r2SCAN with spin–orbit coupling run on LaCr4Al8 (I4/mmm, no. 139) finished: Cr orbital magnetic moment (spin quantization axis along c) = -0.007 μB, μ_orb of Cr (spins ∥ a) = -0.010 μB
r2SCAN with spin–orbit coupling run on Ba6PtRu2O12Cl2 (P-3m1, no. 164) finished: orbital moment μ_L of Pt for spins parallel to [−0.06 −0.12 1] = 0.024 μB, orbital moment μ_L of Ru for spins parallel to [−0.06 −0.12 1] = -0.012 μB, μ_orb of Ru (spins ∥ a) = -0.021 μB
r2SCAN with spin–orbit coupling run on Rh2CrSi (I4/mmm, no. 139) finished: Cr orbital magnetic moment (spin quantization axis along c) = 0.006 μB, μ_orb of Cr (spins ∥ a) = 0.017 μB
r2SCAN with spin–orbit coupling run on NiPt5Ag2 (I4/mmm, no. 139) finished: Ni orbital magnetic moment (spin quantization axis along c) = 0.034 μB, μ_orb of Ni (spins ∥ a) = 0.027 μB
r2SCAN with spin–orbit coupling run on Ti2FeCoRh2Al2 (P-4m2, no. 115) finished: Co orbital magnetic moment (spin quantization axis along c) = 0.037 μB, μ_orb of Co (spins ∥ a) = 0.036 μB
r2SCAN with spin–orbit coupling run on V2Pd6Zn (Fmmm) finished: orbital moment μ_L of V for b-axis magnetisation = 0.024 μB, V orbital magnetic moment (spin quantization axis along c) = 0.020 μB
r2SCAN with spin–orbit coupling run on RhPt9In2 (P4/mmm) finished: Rh orbital magnetic moment (spin quantization axis along c) = -0.002 μB, μ_orb of Rh (spins ∥ a) = 0.053 μB
r2SCAN with spin–orbit coupling run on V2Co3Rh3 (Pmmm, no. 47) finished: orbital moment μ_L of V for b-axis magnetisation = -0.019 μB
r2SCAN with spin–orbit coupling run on Ni5Pd2 (Ibam, no. 72) finished: orbital moment μ_L of Pd for b-axis magnetisation = 0.027 μB
r2SCAN with spin–orbit coupling run on NiPd6Cu (C2/m, no. 12) finished: orbital moment μ_L of Ni for spins parallel to [1 0 0.59] = 0.089 μB, orbital moment μ_L of Cu for spins parallel to [1 0 0.59] = 0.002 μB, orbital moment μ_L of Ni for spins parallel to [−0.10 0 1] = 0.078 μB, orbital moment μ_L of Cu for spins parallel to [−0.10 0 1] = 0.003 μB
r2SCAN with spin–orbit coupling run on Pd4Pt4Au (I4/mmm, no. 139) finished: Pd orbital magnetic moment (spin quantization axis along c) = 0.003 μB, Pt orbital magnetic moment (spin quantization axis along c) = 0.118 μB, Au orbital magnetic moment (spin quantization axis along c) = 0.016 μB, μ_orb of Pd (spins ∥ a) = -0.001 μB, μ_orb of Pt (spins ∥ a) = 0.141 μB, μ_orb of Au (spins ∥ a) = 0.014 μB
r2SCAN with spin–orbit coupling run on Nb5Mn4Fe (P4/mmm, no. 123) finished: μ_orb of Fe (spins ∥ a) = 0.032 μB
r2SCAN with spin–orbit coupling run on VFeB (Cmcm, no. 63) finished: Fe orbital magnetic moment (spin quantization axis along c) = 0.046 μB, μ_orb of Fe (spins ∥ a) = 0.045 μB
r2SCAN with spin–orbit coupling run on Y2CrCoSi2C (Cm, no. 8) finished: orbital moment μ_L of Cr for spins parallel to [0.93 0 1] = -0.006 μB, orbital moment μ_L of Co for spins parallel to [0.93 0 1] = 0.023 μB, orbital moment μ_L of Co for b-axis magnetisation = 0.019 μB
r2SCAN with spin–orbit coupling run on C6H4FeN3O4S (P-1, no. 2) finished: orbital moment μ_L of Fe for spins parallel to [−0.56 0.02 1] = 0.011 μB, orbital moment μ_L of Fe for spins parallel to [−0.52 1 −0.22] = 0.017 μB
r2SCAN with spin–orbit coupling run on TiCoIrPt (Pmmm, no. 47) finished: Co orbital magnetic moment (spin quantization axis along c) = 0.036 μB